Task: estimate the r2SCAN+rVV10 result for a parallel bilayer heterojunction with GaS beneath PtS2 sliding into the AbbA CaB state from the AbbA BcA state (site order bottom to top, uppercase = anion, coherently strained layers) (remark: not checked against measurements; the shear stress is rough).
Answer: peak interlayer shear stress (out of AbbA BcA stacking) 405 MPa

Task: estimate the DFT-LDA result for a bilayer of H-WSTe (Te-W-S from the bottom) on MoSe2 sliding from AbA BaB to AbA CbC stacking (site order bottom to top, uppercase = anion, coherently strained layers) (remark: not checked against measurements).
Answer: maximum interlayer shear stress for sliding out of AbA BaB stacking 1097 MPa